Computed values

We ran r2SCAN+rVV10 with HSE06 band edges on Na₃AgO₂(110) (Ibam) covered by BaZrO₃(100) (Pm3̄m) and found that its E_v(BaZrO₃) - E_v(Na₃AgO₂) is -1.47 eV and its E_c(BaZrO₃) - E_c(Na₃AgO₂) is 0.914 eV.
When LaCuOSe(102) (P4/nmm) covered by KMgF₃(100) (Pm3̄m) is calculated with r2SCAN+rVV10 with HSE06 band edges, the E_v(KMgF₃) - E_v(LaCuOSe) is -5.07 eV and the E_c(KMgF₃) - E_c(LaCuOSe) is 2.10 eV.